DFT results

Within r2SCAN meta-GGA, Si-site Be in hexagonal Ti3SiC2 [P63/mmc, hexagonal] is found to have a Bader charge on Be of -0.30 e, a local magnetic moment on Be of 0 μ_B, a trace of the relaxation volume tensor of -0.1 Å3, a nearest Be–Ti separation of 2.71 Å and a nearest Be–Si separation of 2.91 Å.
Within r2SCAN meta-GGA, Pd-site Be in hexagonal Pd2Si [P-62m, hexagonal] (most favorable crystallographically distinct site) is found to have a Bader charge on Be of 1.53 e, a local magnetic moment on Be of 0 μ_B, a trace of the relaxation volume tensor of -2.1 Å3, a nearest Be–Si separation of 2.47 Å and a nearest Be–Pd separation of 2.57 Å.